First-principles data

At the r2SCAN+rVV10 with HSE06 band edges level, tetragonal lanthanum oxyfluoride (100) on a cubic indium antimonide (110) substrate shows a valence band offset E_v(LaOF) − E_v(InSb) of -2.68 eV and a conduction band offset E_c(LaOF) − E_c(InSb) of 3.63 eV. According to r2SCAN+rVV10 with HSE06 band edges, Fd-3m Si(111) on C2/m NiPS3(001) has a valence band offset E_v(Si) − E_v(NiPS3) of 1.03 eV and a conduction band offset E_c(Si) − E_c(NiPS3) of -0.847 eV. At the r2SCAN+rVV10 level, cubic lithium sulfide (111)/tetragonal praseodymium oxytelluride (101) shows a work of separation of 1.09 J/m2, a minimum interfacial distance of 1.83 Å and an interface dipole potential of 0.538 eV. According to DFT (r2SCAN), Pt3Si in contact with amorphous hafnium oxide (remark: a learned potential made the glass; this method failed a lab check: effective work function on HfO₂) has a Φ_m,eff of 4.83 eV. At the r2SCAN+rVV10 with HSE06 band edges level, CaFI on arsenene shows a conduction band offset E_c(CaFI) − E_c(arsenene) of 1.73 eV. At the r2SCAN+rVV10 with HSE06 band edges level, Im-3m Na(100) on Cmc21 Mg2PN3(100) (remark: this method failed a lab check: a barrier's change between two metals on one substrate) shows a Schottky barrier height for electrons of 2.88 eV and a Schottky barrier height for holes of 2.27 eV. At the HSE06 with r2SCAN's spin-orbit shift level, the PtSSe/indium monoselenide vdW heterojunction shows a calculated band gap of InSe of 2.39 eV and a calculated band gap of PtSSe of 2.11 eV. According to DFT (r2SCAN), NaWO3 (space group Pm-3m) has an E_form of -2.29 eV per atom. According to r2SCAN+rVV10, hexagonal copper(I) iodide (10-10)/monoclinic zinc tungstate (111) has a work of separation of 0.414 J/m2, a minimum interfacial distance of 1.96 Å and an interface dipole potential of 0.0526 eV. According to r2SCAN+rVV10, fcc copper(100)/perovskite calcium stannate (010) (remark: this method failed a lab check: work of separation) has a work of separation of 1.78 J/m2. According to HSE06 + SOC, the interface of gallium arsenide with AlAs0.3125P0.6875, (110) orientation, at the in-plane lattice constant of GaAs has a conduction band offset E_c(AlAs0.3125P0.6875) − E_c(GaAs) of -0.110 eV, a valence band offset E_v(GaAs) − E_v(AlAs0.3125P0.6875) of 0.791 eV, a calculated band gap of GaAs of 1.30 eV and a calculated band gap of AlAs0.3125P0.6875 of 1.99 eV. At the r2SCAN+rVV10 level, rhombohedral bismuth(0001)/wurtz-stannite Cu2HgSiS4(110) shows a minimum interfacial distance of 2.87 Å and an interface dipole potential of -0.816 eV.